DFT results

crystal, symmetry, method, atomic volume [Å³/atom]
CsTl2NbTeSe3, Cm, r2SCAN, 36.2
tetragonal Fe3Co4, I4/mmm, PBEsol, 10.9
Fr3KBr3Cl, Amm2, HSE06, 47.4
monoclinic TiNb2Si3Ge3, C2, SG4, 14.9